First-principles data

Calculations on an isolated pair of neutral I and Hf atoms (lowest electronic state found, classical scattering by the repulsive part of the potential, by centre-of-mass energy) with scalar-relativistic r2SCAN (remark: not checked against measurements) yield a σ_m at 100 eV of 5.85 Å², a σ_m at 300 eV of 3.71 Å², a σ_m at 1000 eV of 2.09 Å² and a σ_m at 3000 eV of 1.17 Å².
Calculations on Sb incorporated on the Al sublattice (Sb_Al) in AlN (aluminum nitride) (charge -2, no free-carrier scattering, 1e20 defects/cm³) with r2SCAN + T-matrix and Boltzmann transport (remark: this method missed its lab check on dopants that give free carriers) yield an average defect scattering rate of 2 THz phonons from mass contrast alone of 2.0 ns⁻¹, an average defect scattering rate of 3 THz phonons from mass contrast alone of 18 ns⁻¹, an average defect scattering rate of 4 THz phonons from mass contrast alone of 170 ns⁻¹, an average defect scattering rate of 6 THz phonons from mass contrast alone of 140 ns⁻¹, an average defect scattering rate of 8 THz phonons from mass contrast alone of 58 ns⁻¹ and an average defect scattering rate of 12 THz phonons from mass contrast alone of 70 ns⁻¹.
With r2SCAN+rVV10, we obtain for a free-standing ZrO2 slab (parent phase: polar orthorhombic Pca21, orientation: (011), cation layers: 8) (polar axis c, at -1.5% biaxial strain, with 1 × (OH⁻ added on the positive face and H⁺ added on the negative face) per 37 Å² cell) (remark: not checked against measurements) a mean d(M–O_2c) at the P⁻ surface of 2.06 Å, an average Bader charge of O bonded to 2 cations at the negative polar face of -1.31 e, a mean d(M–O_3c) at the P⁻ surface of 2.12 Å, an average Bader charge of O bonded to 3 cations at the negative polar face of -1.31 e, a ⟨d(M–OH)⟩ for μ_2-OH on the P− face of 2.21 Å and an average net Bader charge of 2-fold cation-coordinated OH at the negative polar surface of -0.72 e.
Calculations on the etch step (*Ge)2(*SiH)GeF + HF(g) + H2O(g) → (*Ge)(*SiH)GeF2 + *GeH + H2O(g) (HF breaking the Ge-Ge back bond, with H2O as the proton's relay) on Si0.5Ge0.5(100)(2×1) with one H per dimer atom (1.22 nm² cell) with r2SCAN+rVV10 (remark: one random arrangement of the alloy) yield a Ge-F separation at the saddle point (bond formed in the reaction) of 1.81 Å, an O-H separation at the saddle point (bond formed in the reaction) of 1.00 Å, a Ge-H separation at the saddle point (bond formed in the reaction) of 1.83 Å, a F-H separation at the saddle point (bond broken in the reaction) of 1.54 Å, an O-H separation at the saddle point (bond broken in the reaction) of 1.22 Å and a Ge-Ge distance at the transition state, a bond that the reaction breaks of 3.23 Å.
Calculations on the gas-phase reaction Al(NCO)3 → Al(NCO)2 + NCO with a collision-limit estimate on ωB97M(2)//PBE0-D3(BJ) (remark: not checked against measurements) yield a log10 k_∞ (s⁻¹), upper bound, 200 °C of -38.0, a log10 k_∞ (s⁻¹), upper bound, 300 °C of -28.1 and a log10 k_∞ (s⁻¹), upper bound, 400 °C of -21.1.
Calculations on CH2CO* on Mo(321) with optB88-vdW//rev-vdW-DF2 (remark: the same calculation in rev-vdW-DF2 missed its lab check) yield an adsorbate binding energy (negative = attractive) of -2.86 eV and a reaction energy to form it from the gases CH4, H2O and H2 of 0.92 eV.
Calculations on bis(cyclopentadienyl)dimethylhafnium adsorbed on a full inhibitor layer of bis(dimethylamino)dimethylsilane (bound by SiMe2(NMe2)2 → SiC4H12N* + C2H6N*; 1.3 per nm²), less one molecule per cell, on clean tungsten (110) surface (1.48 nm² cell) with r2SCAN+rVV10 yield a minimum interatomic distance between C of the adsorbed molecule and W of the substrate surface of 2.16 Å, a Hf height of the precursor above the pristine layer's top heavy atom of 0.7 Å and a net molecular charge in the adsorbed state (Bader partitioning) of -1.04 e.
With r2SCAN+rVV10, we obtain for a full inhibitor layer of methanesulfonic acid (bound by MeSO3H + OH* → CH3SO3* + H2O) on amorphous SiO2 with 4.1 OH per nm² (1.45 nm² cell, 3.4 molecules per nm²) (remark: this method missed its lab check on layers' densities and losses; one patch of a glass that a learned potential made; the slab has a lower form) an average reaction energy per molecule of -0.19 eV and a reaction energy for reinstating the most weakly bound molecule in the layer of -0.11 eV.
Calculations on dicarbonyl(cyclopentadienyl)cobalt adsorbed on non-crystalline Al2O3 with 7.2 surface OH groups per square nanometer (1.11 nm² cell) with rev-vdW-DF2//r2SCAN+rVV10 (remark: not checked against measurements; includes a surface proton's move; one patch of a glass that a learned potential made; the slab has a lower form) yield an adsorption energy for molecular (undissociated) adsorption, negative if favorable of -0.77 eV.
Calculations on CH3I(a) → CH3(a) + I(a) on RhAl(110)-Al/Rh with r2SCAN+rVV10//rev-vdW-DF2 (remark: the same calculation in rev-vdW-DF2 missed its lab check) yield an activation energy from the adsorbed reactant of 0.60 eV and an apparent activation energy relative to the gas-phase reactant of -0.45 eV.
With rev-vdW-DF2//r2SCAN+rVV10, we obtain for H2 on defective single-layer MoS2 (unsupported), with 1 in 16 S sites of the top S layer vacant (coverage 0.72 per nm², reacted: split into 2 × H (on Mo), 1 H-H bond opened) (remark: not checked against measurements; other products may be lower) an adsorption energy with surface reaction, referenced to the gas-phase molecule (exothermic negative) of -0.19 eV.
Calculations on W incorporated on the Ir sublattice (W_Ir) in IrO2 (iridium oxide) (P42/mnm) (rich limits set by the pure elements or spontaneous vacancies, ignoring other compounds) with r²SCAN (remark: not checked against measurements) yield a dissolution energy of W from bulk W (Ir-rich) of -3.58 eV and a dissolution energy of W from bulk W (O-rich) of -6.43 eV.
Calculations on gaseous Ga(OMe)3 (name: trimethoxogallium) with r2SCAN-D4//ωB97X-D3(BJ) (remark: not checked against measurements) yield a VIE of 9.21 eV, an ionization energy (adiabatic, cation rearranged) of 8.74 eV, an adiabatic electron affinity of 0.89 eV and an anion vertical detachment energy of 1.92 eV.
With RPBE ΔSCF on r2SCAN+rVV10 geometries, we obtain for a surface Ti atom (bonded to 5 N, and to Cl of the adsorbate; 0.1 Å below the adsorbate-free surface's top heavy atom) beside intact adsorbed AlMe2Cl on bare TiN(100) surface (coverage 0.86 per nm²) (remark: its lab check passed, but had no case like this; its calibration, in a metal, may not carry over) a Ti 2p3/2 BE (vs. E_F, one-point calibration to experiment) of 454.82 eV.
Calculations on an H atom (neighbours Zn at 1.63 Å (which has 3 O), Ga at 1.84 Å (5 O); nearest O at 2.55 and 2.57 Å) at an O vacancy holding two H (charge 0; as two H on metals; the missing O was bonded to 1 In, 1 Ga and 1 Zn; nearest metals Ga at 1.8 Å, Zn at 2.2 Å, In at 2.3 Å, Zn at 2.8 Å and Ga at 3.6 Å) in glassy InGaZnO4 with HSE06 on r2SCAN geometries (remark: such values missed their lab check, which had only other elements; a learned potential made the glass; includes a lasting rearrangement of the glass) yield a NQCC C_Q for ²H of 0.062 MHz and an asymmetry parameter of the nuclear quadrupole interaction of 0.42.
With r2SCAN+rVV10//rev-vdW-DF2, we obtain for surface dissociation AlH2(N(CH3)3)* → AlH2* + N(CH3)3* on IrAl(110) with Al/Ir termination (remark: this method puts whole depositions too far uphill; a bond is so stretched that an adsorbate may be little more than its pieces) a reaction energy for separately adsorbed reactants and products of 0.20 eV.
With BEEF-vdW on rev-vdW-DF2 geometries, we obtain for an ordered monolayer of the phosphonic acid C12H27O3P (R-PO(OH)2 → RPO3H* + H*, R = dodecyl, H* on a surface anion) on (-111) face of bare monoclinic HfO2 (4.58 molecules per nm², 2 per cell) (remark: not checked against measurements; a proton has passed between the heads, so the equation gives their average form) an energy change per molecule on reaction of the gas with the uncoated surface (negative if energy is released) of -2.58 eV.
With HSE, we obtain for diffusion of interstitial Cl in cubic boron arsenide (F-43m) (path: the lowest for long-range travel, charge +1) (remark: not checked against measurements) a migration energy ΔE_m of 1.70 eV, a pressure derivative of the migration barrier, dE_m/dP of 2.0 Å^3, a dE_m/dε for in-plane biaxial strain, (001) plane (ε > 0 in tension, min. over orientations) of -107 meV/%, a highest slope of migration energy vs. tensile biaxial strain in the (001) plane among hop orientations of 131 meV/%, a lower limit over orientations of the slope of hopping barrier versus tensile strain, uniaxial loading along [110] of -98 meV/% and a highest change in migration barrier per unit tensile strain over all orientations, uniaxial stress along [110] of 84 meV/%.
With ωB97X-D3(BJ), we obtain for gaseous SiCl2(NH2)2 (name: diaminodichlorosilane) a zero-point vibrational energy of 1.557 eV.
Calculations on the V_Ru–H complex in RuTi (Pm-3m) (H next to 1 Ru and 4 Ti) with PBEsol on rescaled r2SCAN geometries (remark: not checked against measurements) yield a ZPE-uncorrected E_bind(H_i–vacancy) with attraction taken as positive of 0.92 eV and a zero-point-corrected vacancy binding energy E_bind of interstitial H (ZPE from r2SCAN, positive when binding is favorable) of 0.95 eV.
Calculations on Pca2₁ ZrO2 with 6.25% Gd on cation sites, compensated by vacancies on 1.56% of O sites (clamped to the polar phase's (001) plane at -3% biaxial strain, in its own lowest orientation, one quasi-random Zr30Gd2O63 cell) with HSE06 on r2SCAN+rVV10 geometries (remark: not checked against measurements; 4f levels left out) yield an E_HOMO − E_HOMO(polar Pca2_1 film), anion-aligned of -0.15 eV and a conduction-band-minimum shift from the polar Pca21 film's value, anion-aligned of -0.30 eV.
With HSE06 + transition-state theory with r2SCAN prefactors, we obtain for an O vacancy in amorphous In-Ga-Zn oxide (In:Ga:Zn = 3:1:2) (168-atom sample no. 7) (remark: a learned potential made the glass; not checked against measurements) an E_a(D) of the defect (q = +2, 100–400 °C) of 1.64 eV and a log D_0 (base 10, D_0 in cm²/s) from the Arrhenius relation D = D_0 exp(-E_a/kT), q = +2, 100 to 400 °C of -1.4.
Calculations on the Mn-substituted (112)[1-10] STGB (Mo site) of C11b MoSi2 (1.22 solute atoms per nm²) with PBEsol + Landauer transport (remark: the same calculation in r2SCAN missed its lab check on pure metals' clean boundaries; the functionals differ widely on the added resistance; what a magnetic solute adds depends strongly on the functional; the functionals differ on the solute's moment; may not be converged; sensitive to the cell, as the crystal has few channels; its magnetic state is unsure) yield a solute-induced increase in specific grain boundary resistance of 1.1 fΩ m², a resistance–area product (RA) of 14.8 fΩ m², an average reflection probability R of 68.1 % and a ballistic Landauer conductance per unit area of 0.04602 ×10¹⁵ S/m².
Calculations on gaseous GeF4(C2H4) with PBE0-D3(BJ) yield a Ge-F internuclear separation (center-ligand) of 1.688 Å, a shortest Ge-C bond length (center to ligand) of 3.421 Å, a longest germanium-carbon distance from centre to ligand of 3.427 Å, an IAO partial charge of the central Ge atom of 2.03 e and a Bader charge of the central Ge atom of 2.73 e.